{"formula": "single gas-phase pair of neutral He and Br atoms", "case": "lowest electronic state found, head-on collision, by centre-of-mass energy", "xc": "scalar-relativistic ωB97M-V", "remark": "not checked against measurements", "apsis of the collision at 1 eV [Å]": 1.817, "apsis of the collision at 3 eV [Å]": 1.504, "apsis of the collision at 10 eV [Å]": 1.153, "apsis of the collision at 30 eV [Å]": 0.858, "apsis of the collision at 100 eV [Å]": 0.608, "apsis of the collision at 300 eV [Å]": 0.4059}
{"formula": "reaction Ni(EtCp)2* + H* → Ni(EtCp)* + EtCpH* on Si-terminated NiSi2(111)", "case": "EtCpH: 1-ethylcyclopentadiene", "xc": "RPBE//rev-vdW-DF2", "remark": "the path may rise further; only an estimate, as no saddle converged", "activation energy relative to the separately adsorbed reactants [eV]": 1.11}
{"formula": "a-GaZnO (Ga:Zn = 5:1)", "case": "O atom (neighbours Ga at 1.89 Å (which has 5 O), Ga at 1.91 Å (3 O), Ga at 2.02 Å (5 O), Zn at 2.39 Å (5 O); 2.32 Å from the defect) at an O vacancy (charge +1; the missing O was bonded to 3 Ga; nearest metals Ga at 1.6 Å, Ga at 2.7 Å, Ga at 2.8 Å, Ga at 3.1 Å and Ga at 3.4 Å)", "xc": "DFT-r2SCAN", "remark": "a learned potential made the glass; this form is never the stable one in HSE06", "s-projected atomic spin population (PAW sphere) [electrons]": 0.007, "p spin population ρp inside the atom's PAW sphere [electrons]": 0.049}
{"formula": "Li2RhGa", "sg": "F-43m", "xc": "PBEsol + Boltzmann transport", "remark": "the same calculation in r2SCAN missed its lab check", "λ_mfp at 295 K, from ρλ/ρe-ph [nm]": 12.2, "current-weighted electron MFP at 295 K [nm]": 12.7}
{"formula": "N(CH3)2 on Si-terminated t-MoSi2(112)", "case": "1.24 nm² cell", "xc": "optB88-vdW//rev-vdW-DF2", "remark": "not checked against measurements; the surface itself rearranges; a forced packing, past saturation", "coverage-dependent average formation energy per adsorbate, θ = 7.3 nm⁻², relative to CH4, NH3 and H2 in the gas phase [eV]": 1.79}
{"formula": "an isolated pair of neutral Al and Tl atoms", "case": "lowest electronic state found, positive if the Tl end is positive", "xc": "scalar-relativistic r2SCAN", "μ at 0.25 Å separation [D]": -4.31, "μ at 0.3 Å separation [D]": -5.11, "μ at 0.35 Å separation [D]": -2.64, "μ at 0.4 Å separation [D]": -1.37, "μ at 0.45 Å separation [D]": -0.31, "μ at 0.5 Å separation [D]": 0.72}
{"formula": "amorphous SiO2 with 4.1 OH/nm²", "case": "reaction C6H12BO3* + H* → C6H13BO3 at a full inhibitor layer of pinacolborane (bound by HBpin + H* → BC6H12O2* + H2; 2.8 per nm²), 1.45 nm² cell", "xc": "transition-state theory on r2SCAN+rVV10", "remark": "this method missed its lab check on layers' densities and losses; one patch of a glass that a learned potential made; the reference surface relaxed to a lower form; the slab has a lower form", "log10 of the rate coefficient for desorption of the gaseous product in s⁻¹ at 250 °C": 11.3}
{"formula": "silicon (100) surface, 2×1 dimer reconstruction, with one hydrogen atom on each dimer atom", "case": "reaction Mo(PhEt)2 → Mo(PhEt)* + PhEt (with further changes of bonds; Mo(PhEt)2 = bis(ethylbenzene)molybdenum), 1.18 nm² cell, gas at 10 Pa", "xc": "transition-state theory on r2SCAN+rVV10", "remark": "this method missed its lab check on sticking probabilities; a lower path may exist; an electron probably moves on adsorption; crowded by its periodic images; from a constrained structure, not a true saddle; with estimated vibrations", "Arrhenius activation energy referenced to the adsorbed state at 250 °C [eV]": 2.09, "log10 of the frequency factor for reaction of the adsorbed molecule in s⁻¹ at 250 °C": 12.3, "log10 k_fwd (k_fwd in s⁻¹, adsorbed reactant) at 250 °C": -7.8}